First-principles data

[HSE] cubic cadmium(II) selenide [F-43m, #216], -2.4% strain along [111], no Poisson relaxation: calculated minimum vertical band gap = 1.493 eV; vs experimental value: unstrained CdSe (zinc blende, F-43m): band gap = 1.71 eV
[revTPSS] Cs3OI [Pm-3m, #221]: calculated minimum vertical band gap = 0.669 eV
[HSE] BaSrNCl [R3m, #160]: calculated minimum vertical band gap = 2.553 eV
[HSEsol] GaAlBAs3 [Imm2]: calculated minimum vertical band gap = 1.370 eV, directionally averaged hole effective mass (harmonic mean) = 0.211 mₑ
[HSE] LiSn2Cl5 [P1, #1]: calculated minimum vertical band gap = 3.941 eV, directionally averaged hole effective mass (harmonic mean) = 1.351 mₑ, shear modulus (VRH average) = 3.81 GPa, Young's modulus E in the Hill approximation = 9.24 GPa, νH = 0.211, polycrystalline longitudinal sound velocity = 1.885 km s⁻¹
[GFN1-xTB (tight binding)] cubic titanium(IV) sulfide [Fd-3m, #227]: calculated minimum vertical band gap = 0.274 eV
[HSE] In2GaAlP4 [Cm, #8]: calculated minimum vertical band gap = 1.935 eV
[HSE] GaAl3PSb3 [Cm, #8]: calculated minimum vertical band gap = 1.117 eV, directionally averaged hole effective mass (harmonic mean) = 0.202 mₑ